Q: What does r²SCAN, with a core hole give for Na2ZnBr4 in Pnma (element: Br)?
A: The site-averaged bromine 3d5/2 XPS binding energy calculated with a core hole is 66.95 eV and the range of Br 3d5/2 core-level binding energies across sites is 0.11 eV.